Computed values

At the DD-PBE0 on HSE06 geometries level, Na on Mg's site next to Ti on Mg's site in MgO in Fm-3m (charge -1, spin 1, about C2v symmetry, nucleus: Na with 6 O at 2.21 to 2.23 Å, part of the defect, 2.96 Å from the atom with the most spin) (remark: the isotropic part lacks core polarization) shows an isotropic ²³Na hyperfine coupling a of -0.01 MHz and an axial ²³Na hyperfine coupling b (A∥ = a + 2b) of 0.77 MHz.